DFT results

With hybrid DFT (HSE06), we obtain for RbNa2BN2 [I4/mmm] a computed E_gap of 3.19 eV.
Calculations on Ce2I3Cl2 [C2/m] with r2SCAN+U shifted to the HSE06 gap yield a computed onset energy in excess of the band gap Eg of 0.01 eV, a direct optical absorption onset E_onset at 10 μm⁻¹ of 0.98 eV, a direct optical absorption coefficient α at λ = 589 nm of 1.5 per μm and an ideal solar cell efficiency for a 0.5 μm thick absorber with direct absorption only of 26.3 %.
Calculations on Cs2KGdBr6 [Fm-3m] with hybrid DFT (HSE06) yield a computed direct band gap of 5.42 eV.
With DFT (r2SCAN), we obtain for Na2IrH2F8 [C2/m] a me* along b of 45 m_e.